When Si: silicon with 1 Cu, 1 Si and 2 H added, in charge state +1, structure 6b4720 is calculated with PBEsol, the energy difference ΔE with respect to the starting configuration is -0.77 eV.